{"compound": "wurtzite zinc sulphide", "space_group": "No. 186", "system": "uniaxial [0001] strain of +2.25%, laterally clamped", "method": "PET-OMat-S+D3(BJ) (machine-learned potential)", "lowest q = 0 optical phonon frequency ν_opt (minus sign if imaginary) [1/cm]": 71.25}
{"compound": "zinc-blende silicon carbide", "system": "under biaxial strain of +1% in the (001) plane, other dimensions fixed", "method": "DFT-PBE", "elastic strain energy [meV/atom]": 3.216, "⟨σ∥⟩ (tension positive) [GPa]": 4.900}